First-principles data

Compound & Method & Remark & n at 633 nm \\
\hline
amorphous 57.3ZnO-17.7In$_{2}$O$_{3}$-20.7SnO$_{2}$-4.3Ga$_{2}$O$_{3}$ (mol%) & r²SCAN with HSE06's shift & a learned potential made the glass & 2.086 \\
amorphous 43.4SnO$_{2}$·42.3ZnO·14.3In$_{2}$O$_{3}$ & r²SCAN with HSE06's shift & a learned potential made the glass & 2.085 \\